At the r2SCAN level, H interstitial at the Si-core 90° basal Shockley partial dislocation in carborundum (SiC) (#186) (4H polytype, Burgers vector 1/3⟨1-100⟩, line along ⟨11-20⟩, glide plane (0001), core structure: glide set, with the double-period reconstruction, one defect per 12.3 Å of line) (remark: not checked against measurements) shows a transition level above the bulk valence band (+1/-1, at the core) of 1.72 eV and a transition level above the bulk valence band (+1/-1, in the bulk) of 1.35 eV.
At the r2SCAN level, interstitial Li at the threading mixed (a+c) dislocation in GaN (P63mc) (Burgers vector 1/3⟨11-23⟩, line along [0001], glide plane (1-100), lowest core structure found, one defect per 10.4 Å of line) (remark: not checked against measurements) shows a transition level above the bulk valence band (+1/-1, at the core) of 1.53 eV.
At the r2SCAN level, substitutional Rh on the Si site at the 90° Shockley partial dislocation in elemental silicon (Si) (#227) (Burgers vector 1/6⟨112⟩, line along ⟨110⟩, glide plane (111), core structure: glide set, with the double-period reconstruction, one defect per 15.4 Å of line) (remark: not checked against measurements) shows a transition level above the bulk valence band (0/-1, at the core) of 0.14 eV, a transition level above the bulk valence band (+1/0, in the bulk) of 0.43 eV and a transition level above the bulk valence band (0/-1, in the bulk) of 0.72 eV.
At the r2SCAN level, Zn_Ga at the Ga core of the 90° Shockley partial dislocation in gallium monophosphide (GaP) (#216) (Burgers vector 1/6⟨112⟩, line along ⟨110⟩, glide plane (111), core structure: glide set, with the double-period reconstruction, one defect per 15.4 Å of line) (remark: not checked against measurements; includes the potential of a charged line, which depends on the cell) shows a transition level above the bulk valence band (+1/-1, at the core) of 0.91 eV.
At the HSE06 on r2SCAN geometries level, interstitial Zn at the As core of the 90° Shockley partial in GaAs (F-43m) (Burgers vector 1/6⟨112⟩, line along ⟨110⟩, glide plane (111), core structure: glide set, with the double-period reconstruction, one defect per 16.0 Å of line) (remark: not checked against measurements; includes the potential of a charged line, which depends on the cell) shows a transition level above the bulk valence band (0/-2, at the core) of 0.37 eV.
At the r2SCAN level, Ga substituting for Al at an a-type threading edge dislocation (TED) in aluminium nitride (AlN) (#186) (Burgers vector 1/3⟨11-20⟩, line along [0001], glide plane (1-100), core structure: 4 ring, one defect per 10.0 Å of line) (remark: not checked against measurements) shows a transition level above the bulk valence band (0/-1, at the core) of 2.85 eV.